First-principles data

Within r2SCAN+rVV10, a HfW2(110) (Fd-3m)/ScPtSb(110) (F-43m) junction (remark: this method failed a lab check: work of separation) is found to have a work of separation W_sep of 3.34 J m-2.

Within r2SCAN+rVV10, a NdN(100) (Fm-3m)/CuGaS2(101) (I-42d) junction, coincidence cell 2 is found to have a work of separation W_sep of 1.05 J m-2, a minimum distance across the interface d_min of 1.88 Å and a potential step due to the interface dipole of -1.48 eV.

a SrTe(100) (Fm-3m)/SiGe(110) (F-43m) junction was studied in r2SCAN+rVV10, where its work of separation W_sep equals 0.505 J m-2, its minimum distance across the interface d_min equals 2.67 Å and its potential step due to the interface dipole equals -1.40 eV.

Within r2SCAN+rVV10, a LaTaO4(001) (P2_1/c)/La2Hf2O7(110) (Fd-3m) junction is found to have a work of separation W_sep of 1.39 J m-2, a minimum distance across the interface d_min of 1.94 Å and a potential step due to the interface dipole of 0.491 eV.

a RbDyS2(11-20) (R-3m)/TeO2(100) (P4_12_12) junction was studied in r2SCAN+rVV10, where its work of separation W_sep equals 0.812 J m-2, its minimum distance across the interface d_min equals 2.13 Å and its potential step due to the interface dipole equals -0.438 eV.

Within r2SCAN+rVV10, a Mg(0001) (P6_3/mmc)/Zr2Se(010) (Pnnm) junction is found to have a work of separation W_sep of 1.60 J m-2, a minimum distance across the interface d_min of 2.57 Å and a work function difference (Mg minus Zr2Se) of 0.161 eV.

Within r2SCAN+rVV10, a MoP(0001) (P-6m2)/Ba3P2O8(0001) (R-3m) junction (remark: this method failed a lab check: work of separation) is found to have a work of separation W_sep of 0.613 J m-2.

Within r2SCAN+rVV10, a Rh(111) (Fm-3m)/SrMg2N2(10-11) (P-3m1) junction, coincidence cell 3 (remark: this method failed a lab check: work of separation) is found to have a work of separation W_sep of 1.58 J m-2.

an YSe(100) (Fm-3m)/NdSF(001) (P4/nmm) junction was studied in r2SCAN+rVV10 (remark: this method failed a lab check: work of separation), where its work of separation W_sep equals 1.33 J m-2.

a Ba2NF(10-14) (R-3m)/SnO2(100) (P4_2/mnm) junction was studied in r2SCAN+rVV10, where its work of separation W_sep equals 1.03 J m-2, its minimum distance across the interface d_min equals 2.69 Å and its potential step due to the interface dipole equals -3.38 eV.

a TbHg(110) (Pm-3m)/TiC(100) (Fm-3m) junction was studied in r2SCAN+rVV10, where its work of separation W_sep equals 2.30 J m-2, its minimum distance across the interface d_min equals 2.33 Å and its work function difference (TbHg minus TiC) equals -0.911 eV.

Within r2SCAN+rVV10, Pnma SrCaGe(100) on P21/m TiS3(10-1) is found to have a work of separation W_sep of 1.57 J m-2, a minimum distance across the interface d_min of 2.36 Å and a potential step due to the interface dipole of -2.40 eV.

a ZrSe3(001) (P2_1/m)/Bi2GeTe4(0001) (R-3m) junction was studied in r2SCAN+rVV10, where its work of separation W_sep equals 0.296 J m-2, its minimum distance across the interface d_min equals 3.80 Å and its potential step due to the interface dipole equals -0.0402 eV.

a film of Ni(111) on Ta-terminated TaN(10−11) (tungsten carbide type) was studied in r2SCAN+rVV10, where its work of separation W_sep equals 4.69 J m-2, its interfacial work of adhesion (bounded above by 2γ of the metal) equals 4.69 J m-2, its contact angle equals 26.2 deg and its interface spacing equals 2.14 Å.

Within r2SCAN+rVV10, I4/mmm Y2BiO2(103) on Fddd TiSi2(111) is found to have a work of separation W_sep of 1.08 J m-2, a minimum distance across the interface d_min of 1.72 Å and a work function difference (Y2BiO2 minus TiSi2) of -0.558 eV.

P-4m2 Si3Ge(112) [diamond structure (110)] on Cmc21 Bi2SiO5(110) was studied in r2SCAN+rVV10, where its work of separation W_sep equals 2.11 J m-2, its minimum distance across the interface d_min equals 1.65 Å and its potential step due to the interface dipole equals 1.59 eV.